* Ru(CH$_{2}$CHCHCH$_{2}$)(a) → Ru(CH$_{2}$CHCHCH)(a) + H(a) on the Ru(0001) facet: optB88-vdW//rev-vdW-DF2 (remark: the same calculation in rev-vdW-DF2 missed its lab check) activation barrier relative to the adsorbed reactant 0.40 eV
* C$_{2}$H$_{6}$(a) → C$_{2}$H$_{5}$(a) + H(a) on the Mo(111) facet: r2SCAN+rVV10//rev-vdW-DF2 (remark: the same calculation in rev-vdW-DF2 missed its lab check) activation barrier relative to the adsorbed reactant 0.59 eV, E$_{TS}$ relative to the gas-phase reactant 0.18 eV